DFT results

| crystal | space group | case | theory | remark | result |
|---|---|---|---|---|---|
| MnTiO3 | Pnma | (001) surface, 10.2 Å film | SOGGA | not the ground state | magnetic moment per atom 1.00 μB per atom |
| rhombohedral Ti8PbSi3N4 | R-3m | - | BEEF-vdW | doubtful: it includes the strain energy of another functional's geometry | formation energy referenced to the R-3m phases of Ti2PbN and Ti2SiN 39.35 meV/atom |
| tetragonal Hf5C4N | I4/m | - | N12 | - | calculated band-gap energy 0.00 eV |
| monoclinic Na2ZrSe3 | C2/m | - | DFT-PBEsol | - | shortest nearest-neighbor distance 2.677 angstrom |
| orthorhombic GaAlSe3 | Cmc2_1 | sheet, 1 ML | HISS+SOC | - | valence band maximum below the vacuum level 6.95 eV |
| orthorhombic Cr3Co | Cmcm | - | BEEF-vdW | doubtful | magnetic moment per atom 0.70 μB per atom |
| tetragonal Mg2TiIr5B2 | P4/mbm | Ag on the Ir site (4-fold site), substituted fraction x = 1/20 | BEEF-vdW | - | mean density of states in a window of roughly ±0.4 eV centred on E_F 0.221 states/eV per atom |
| cubic RuFeAl2 | Fm-3m | Si on the Al site, substituted fraction x = 1/16 | MS-B86bl | doubtful: the cells may differ in a second way, such as a distortion that only some of them made, so their differences needn't come from the stated change | mean density of states in a window of roughly ±0.4 eV centred on E_F 0.385 states/eV per atom; spin polarization near E_F -23.83 %; net spin magnetic moment per cell 7.99 μ_B; maximum local spin moment 1.967 μ_B |